Q: What does r2SCAN meta-GGA give for AuC8Ca2Pt (space group P-6m2, no. 187)?
A: The volume per atom is 14.0 Å3/atom.

Task: estimate the r2SCAN meta-GGA result for GeO4PdRb2 (space group P42/n, no. 86).
Answer: volume per atom 21.1 Å3/atom